Simulation summary

| Compound | System | Functional | Remark | Standard deviation over atoms of the initial-state Y 3d shift [eV] |
|---|---|---|---|---|
| amorphous Y2O3 on amorphous SiO2 | mean line of the regular Y atoms inside the amorphous Y2O3 in a stack | PBEsol on HSE06 geometries | one small model of the interface | 0.36 |